{"compound": "CSi3", "space_group": "P-4m2, No. 115", "method": "rSCAN", "volume per atom [A^3/atom]": 14.7}
{"compound": "ordered Ge0.75Sn0.25", "space_group": "P-4m2, No. 115", "system": "under biaxial strain of -2% in the (100) plane", "method": "GGA-PBE", "volume per atom [A^3/atom]": 26.1}